At the MACE-MPA-0 (machine-learned potential) level, PdInAu2Sn2 (R3m) shows a bulk modulus B_0 of 62 GPa.
At the HSE06 level, Ba₂TlNbO₆ (#87) shows a bulk modulus B_0 of 143 GPa.
According to rVV10, Pt₃S₂Se₄ (#156) has a bulk modulus B_0 of 53 GPa.
According to PBEsol, Ca2LaNbO6 (C2/m) has a bulk modulus B_0 of 136 GPa.
At the PBEsol level, MgAl₂Se₄ spinel shows a bulk modulus B_0 of 67 GPa.
According to SevenNet-l3i5 (machine-learned potential), Ta₂CB (#164) has a bulk modulus B_0 of 233 GPa.
At the HSE06 level, HfAuCu₄ (#216) shows a bulk modulus B_0 of 153 GPa.
According to PET-OMat-S (machine-learned potential), NbZrCN (#25) has a bulk modulus B_0 of 243 GPa.
According to PET-OMat-S (machine-learned potential), SrAg₃Ga (#107) has a bulk modulus B_0 of 53 GPa.
According to MACE-MPA-0 (machine-learned potential), Ba₂Ca₂P₂O (#139) has a bulk modulus B_0 of 45 GPa.
According to MACE-MPA-0 (machine-learned potential), PtNiSi (#129) has a bulk modulus B_0 of 201 GPa.
At the SevenNet-0 (machine-learned potential) level, Cu₂CdGeS₃Se (#8) shows a bulk modulus B_0 of 64 GPa.
At the PET-OMat-S+D3(BJ) (machine-learned potential) level, InAl₃Ga₃P₄Sb₃ (#8) shows a bulk modulus B_0 of 63 GPa.
At the PBEsol level, HfSeH₂ (#160) shows a bulk modulus B_0 of 117 GPa.
According to PET-MAD-S 1.6 (machine-learned potential), RuCu₄ (#139) has a bulk modulus B_0 of 162 GPa.
According to PBEsol, BaGa₄Ge₃ (#123) has a bulk modulus B_0 of 57 GPa.
At the PET-MAD-S 1.6 (machine-learned potential) level, Lu₄S₄TeSe (#12) shows a bulk modulus B_0 of 53 GPa.
According to PBEsol, Ca₃MgCuAg (#139) has a bulk modulus B_0 of 34 GPa.
According to PBEsol, AgCuAl₂Se₄ (#121) has a bulk modulus B_0 of 68 GPa.
According to PBEsol, Ti3MoIr2 (Cmmm) has a bulk modulus B_0 of 232 GPa.
According to HSE06, YScAg₂Ge₂ (#156) has a bulk modulus B_0 of 90 GPa.
According to BLYP, Rb₂MgSiTe₄ (#121) has a bulk modulus B_0 of 13 GPa.
According to PET-OMAD-S (machine-learned potential), ZrHf₂Ru (#99) has a bulk modulus B_0 of 119 GPa.
At the PBEsol level, Ti₂V₂C₃N (#65) shows a bulk modulus B_0 of 289 GPa.
According to r2SCAN, InGa2AlSb4 (I-4) has a bulk modulus B_0 of 52 GPa.
At the HSE06 level, ZrNbMoRu (#216) shows a bulk modulus B_0 of 214 GPa.
At the PET-MAD-S 1.6 (machine-learned potential) level, BeGePAs (#24) shows a bulk modulus B_0 of 76 GPa.
At the PET-OMat-S (machine-learned potential) level, Ni₄Al₃Ge (#229) shows a bulk modulus B_0 of 157 GPa.
At the SevenNet-l3i5 (machine-learned potential) level, Sc₂ZnIn (#123) shows a bulk modulus B_0 of 63 GPa.
According to HSE06, MgZnAl (#107) has a bulk modulus B_0 of 60 GPa.
According to r2SCAN, Ti₄Pt₄Sn₃Si (#215) has a bulk modulus B_0 of 158 GPa.
At the SevenNet-l3i5 (machine-learned potential) level, CsAgPbF₆ (#149) shows a bulk modulus B_0 of 18 GPa.